Simulation summary

## monoclinic Sr2Sb2O2Se3 (C2/m)
r2SCAN results
elastic stiffness constant C44: 18.5 GPa
elastic stiffness constant C55: 32.2 GPa
elastic stiffness constant C66: 11.2 GPa
elastic stiffness constant C15: 6.9 GPa
elastic stiffness constant C25: 8.6 GPa
elastic stiffness constant C35: 10.6 GPa

## rhombohedral NaCu3Te2 (R-3m)
r2SCAN results
remark: elastically unstable
elastic stiffness constant C11: 43.4 GPa
elastic stiffness constant C12: 97.9 GPa
elastic stiffness constant C13: 19.5 GPa
elastic stiffness constant C33: 63.9 GPa
elastic stiffness constant C44: -0.5 GPa
elastic stiffness constant C14: -30.2 GPa

## monoclinic PbFe3O(PO4)3 (P2_1/m)
r2SCAN+U results
elastic stiffness constant C11: 111 GPa
elastic stiffness constant C12: 58.2 GPa
elastic stiffness constant C13: 60.1 GPa
elastic stiffness constant C22: 234 GPa
elastic stiffness constant C23: 70.1 GPa
elastic stiffness constant C33: 175 GPa

## monoclinic C12H8CaN2O6 (P2_1/c)
r2SCAN+rVV10 results
elastic stiffness constant C11: 24.3 GPa
elastic stiffness constant C12: 18.4 GPa
elastic stiffness constant C13: 20.4 GPa
elastic stiffness constant C22: 65.3 GPa
elastic stiffness constant C23: 31.5 GPa
elastic stiffness constant C33: 40.3 GPa